Simulation summary

Within rev-vdW-DF2, the band of the O-H stretch of hydrogen-bonded OH bonded to Hf and Si (one mode per cell) at the reacting site before the step O-HfI3* + H → O-HfI2* + HI (earlier: HfI4 binds at O-H and loses I as HI) on α-cristobalite SiO2(101) with 4.9 single silanols per nm² (1.6 nm² cell) (remark: such values missed their lab check in r2SCAN+rVV10) is found to have a harmonic normal-mode frequency of 3341 cm^-1.